Computed values

* AgCrS2 in P-3m1: HSEsol calculated band gap 1.40 eV
* HfGeSi4N8 in F-43m: PBE calculated band gap 2.74 eV